Simulation summary

| Formula | System | Method | Remark | Result |
|---|---|---|---|---|
| polar orthorhombic (Pca21) ZrO2 with Y on 3.12% of the cation sites and H on 1.56% of the anion sites | stress-free, one Zr31YO63H SQS, monodomain, 1 = long axis, 3 = polarization direction with fluorite as the nonpolar reference | r²SCAN+rVV10 | not checked against measurements | second-order elastic constant C11 370 GPa; second-order elastic constant C22 383 GPa; second-order elastic constant C33 371 GPa; second-order elastic constant C23 125 GPa; second-order elastic constant C13 110 GPa; second-order elastic constant C12 145 GPa |
| nitrogen-doped polar orthorhombic Hf0.5Zr0.5O2 (space group Pca2_1), N on 3.12% of anion sites, compensating V_O on 1.56% of O sites | film orientation (001), biaxial strain -2%, alloy model: one Hf16Zr16O61N2 SQS, domain state: single, tensor axes: 1 = long axis, 3 = P direction from the fluorite reference | DFT (r2SCAN) | not checked against measurements | second-order elastic constant C11 446 GPa; second-order elastic constant C22 409 GPa; second-order elastic constant C33 434 GPa; second-order elastic constant C23 155 GPa; second-order elastic constant C13 138 GPa; second-order elastic constant C12 197 GPa |
| layered Y-doped Pca2₁ HfO2, Y on 6.25% of cation sites filling adjacent cation planes ⊥ b in turn, with compensating vacancies on 1.56% of O sites | σ = 0, Hf30Y2O63 simulation cell, monodomain, direction 1 = longest axis, direction 3 = +P defined from the fluorite structure | DFT (LDA) | not checked against measurements | second-order elastic constant C11 408 GPa; second-order elastic constant C22 396 GPa; second-order elastic constant C33 383 GPa; second-order elastic constant C23 132 GPa; second-order elastic constant C13 129 GPa; second-order elastic constant C12 164 GPa |
| wurtzite ZnO:Sc with 8.33% cation-site substitution and 4.17% of cation sites vacant for charge compensation | stress-free, Zn42Sc4O48 SQS supercell, one configuration, monodomain | r²SCAN+rVV10 | not checked against measurements | second-order elastic constant C11 187 GPa; second-order elastic constant C12 122 GPa; second-order elastic constant C13 101 GPa; second-order elastic constant C33 158 GPa; second-order elastic constant C44 37 GPa |
| Pca2₁ ZrO2 with 6.25% Na on cation sites, compensated by vacancies on 4.69% of O sites | stress-free, one Zr30Na2O61 SQS, monodomain, 1 = long axis, 3 = polarization direction with fluorite as the nonpolar reference | DFT (r2SCAN) | not checked against measurements | second-order elastic constant C11 315 GPa; second-order elastic constant C22 338 GPa; second-order elastic constant C33 348 GPa; second-order elastic constant C23 117 GPa; second-order elastic constant C13 98 GPa; second-order elastic constant C12 122 GPa |
| polar orthorhombic (Pca21) HfO2 with Y on 3.12% of the cation sites and F on 1.56% of the anion sites | stress-free, one Hf31YO63F SQS, monodomain, 1 = long axis, 3 = polarization direction with fluorite as the nonpolar reference | r²SCAN+rVV10 | not checked against measurements | second-order elastic constant C11 404 GPa; second-order elastic constant C22 413 GPa; second-order elastic constant C33 401 GPa; second-order elastic constant C23 134 GPa; second-order elastic constant C13 119 GPa; second-order elastic constant C12 156 GPa |
| wz-ZnO with a cation-site Co concentration of 16.7% | stress-free, Zn40Co8O48 SQS supercell, one configuration, monodomain | hybrid DFT (HSE06) | not checked against measurements; an electronic state is unsure | second-order elastic constant C11 211 GPa; second-order elastic constant C12 122 GPa; second-order elastic constant C13 106 GPa; second-order elastic constant C33 216 GPa; second-order elastic constant C44 41 GPa |
| charge-compensated La/Ti co-doped polar orthorhombic Hf0.5Zr0.5O2 (Pca2_1) with La on 12.5% and Ti on 6.25% of cation sites and vacancies on 3.12% of O sites | stress-free, one Hf13Zr13La4Ti2O62 SQS, monodomain, 1 = long axis, 3 = polarization direction with fluorite as the nonpolar reference | hybrid DFT (HSE06) | not checked against measurements | second-order elastic constant C11 282 GPa; second-order elastic constant C22 345 GPa; second-order elastic constant C33 346 GPa; second-order elastic constant C23 121 GPa; second-order elastic constant C13 87 GPa; second-order elastic constant C12 119 GPa |
| polar orthorhombic (Pca21) Hf0.5Zr0.5O2 with Sn on 6.25% of the cation sites | (111) film at -2% biaxial strain, one quasi-random Hf15Zr15Sn2O64 cell, single domain, axis 1 the long one and 3 along the polarization as counted from fluorite | DFT (r2SCAN) | not checked against measurements | second-order elastic constant C11 407 GPa; second-order elastic constant C22 414 GPa; second-order elastic constant C33 396 GPa; second-order elastic constant C23 137 GPa; second-order elastic constant C13 121 GPa; second-order elastic constant C12 166 GPa |
| Sr and Sn co-doped wurtzite GaN (16.7% and 16.7% of cation sites, respectively) | stress-free, Ga32Sr8Sn8N48 SQS supercell, one configuration, monodomain | r²SCAN+rVV10 | not checked against measurements; the gap is narrow, which makes responses unsure; linear only in small strains | second-order elastic constant C11 237 GPa; second-order elastic constant C12 110 GPa; second-order elastic constant C13 88 GPa; second-order elastic constant C33 234 GPa; second-order elastic constant C44 59 GPa |
| polar orthorhombic (Pca21) Hf0.5Zr0.5O2 with Mg on 3.12% of the cation sites, compensating vacancies on 1.56% of the O sites and uncompensated vacancies on 1.56% of the O sites | stress-free, one quasi-random Zr16Hf15MgO62 cell, single domain, axis 1 the long one and 3 along the polarization as counted from fluorite | DFT (r2SCAN) | not checked against measurements | second-order elastic constant C11 334 GPa; second-order elastic constant C22 386 GPa; second-order elastic constant C33 383 GPa; second-order elastic constant C23 124 GPa; second-order elastic constant C13 98 GPa; second-order elastic constant C12 128 GPa |
| Pca2₁ ZrO2 with 12.5% Y on cation sites, compensated by vacancies on 3.12% of O sites | film orientation (001), biaxial strain 0%, alloy model: one Zr28Y4O62 SQS, domain state: single, tensor axes: 1 = long axis, 3 = P direction from the fluorite reference | DFT (LDA) | not checked against measurements; a more distorted form of the stress-free polar phase is lower | second-order elastic constant C11 332 GPa; second-order elastic constant C22 375 GPa; second-order elastic constant C33 386 GPa; second-order elastic constant C23 142 GPa; second-order elastic constant C13 132 GPa; second-order elastic constant C12 157 GPa |
| cation-codoped polar orthorhombic HfO2 containing Y (6.25% of cation sites) and Mo (3.12% of cation sites) | stress-free, one Hf29Y2MoO64 SQS, monodomain, 1 = long axis, 3 = polarization direction with fluorite as the nonpolar reference | DFT (LDA) | not checked against measurements | second-order elastic constant C11 406 GPa; second-order elastic constant C22 401 GPa; second-order elastic constant C33 387 GPa; second-order elastic constant C23 136 GPa; second-order elastic constant C13 130 GPa; second-order elastic constant C12 163 GPa |
| polar orthorhombic (Pca21) Hf0.25Zr0.75O2 with Sr on 6.25% of the cation sites and compensating vacancies on 3.12% of the O sites | stress-free, one quasi-random Zr23Hf7Sr2O62 cell, single domain, axis 1 the long one and 3 along the polarization as counted from fluorite | r²SCAN+rVV10 | not checked against measurements | second-order elastic constant C11 348 GPa; second-order elastic constant C22 339 GPa; second-order elastic constant C33 344 GPa; second-order elastic constant C23 112 GPa; second-order elastic constant C13 109 GPa; second-order elastic constant C12 135 GPa |